Computed values

[HSE06] ZB gallium arsenide, Bi on the Ga site, net spin 0 μB at charge +2 and 1 μB at charge +1 (remark: such barriers missed their lab check, and real ones can be far lower): Marcus capture barrier (electron capture at charge +2) = 1.52 eV, classical capture barrier from the configuration-coordinate curves (hole capture at charge +1) = 0.10 eV, Marcus capture barrier (hole capture at charge +1) = 0.08 eV
[HSE06] germanium-I, N–Sn defect pair (N_{Ge}–Sn_{Ge}), net spin 0 μB at charge +1 and 1 μB at charge 0 (remark: such barriers missed their lab check, and real ones can be far lower): Marcus capture barrier (electron capture at charge +1) = 1.29 eV, classical capture barrier from the configuration-coordinate curves (hole capture at charge 0) = 0.64 eV, Marcus capture barrier (hole capture at charge 0) = 0.79 eV
[HSE06] ordered Hf₀.₅Zr₀.₅O₂ (Pc), S on the O site, on the O site with 2 Hf + 1 Zr neighbours at a mean 2.11 Å, net spin 1 μB at charge +3 and 0 μB at charge +2, in a metastable form at charge +2 (remark: one charge is never the lowest (negative U); the carrier changes its orbital on the way; such barriers missed their lab check, and real ones can be far lower): Marcus capture barrier (electron capture at charge +3) = 1.97 eV
[HISS] β-Ga2O3 (C2/m), K on Ga's site, on the Ga site with 4 O neighbours at a mean 1.84 Å, net spin 4 μB at charge +2 and 3 μB at charge +1, in a metastable form at charge +1 (remark: the same atoms are lower as another defect; the spin is unsure; such barriers missed their lab check, and real ones can be far lower): Marcus capture barrier (electron capture at charge +2) = 1.80 eV